Calculated properties

## CuTi2V3 (space group No. 166)
DFT (PBEsol) results
calculated band gap: 0.0 eV